Computed values

DFT (PBE) gives CSi3O8 [Cmmm] (remark: doubtful: it includes the strain energy of another functional's geometry) a formation energy per atom of -1.62 eV per atom. DFT (PBEsol) gives Ge5HfN8 [R-3m] (remark: doubtful) a formation energy per atom of -0.27 eV per atom. DFT (PBE) predicts that Bi2CTe [Cm] has a formation energy per atom of 0.76 eV per atom. r2SCAN+D3(BJ) predicts that CsRbSnI6 [F-43m] has a formation energy per atom of -1.29 eV per atom. rSCAN gives ordered Cd0.2Zn0.8O [I-4m2] (remark: doubtful: it includes the strain energy of another functional's geometry) a formation energy per atom of -1.56 eV per atom. DFT (r2SCAN) gives MgH2 [Pnma] a formation energy per atom of -0.17 eV per atom. Measurements on MgH2 (P42/mnm) find a formation enthalpy of -76.15 kJ/mol (298 K). DFT (PBE) gives TaVC2 [R-3m] (remark: doubtful: it includes the strain energy of another functional's geometry) a formation energy per atom of -0.51 eV per atom. MACE-MPA-0 (machine-learned potential) predicts that HfVSn2S8 [C2/m] has a formation energy per atom of -0.75 eV per atom.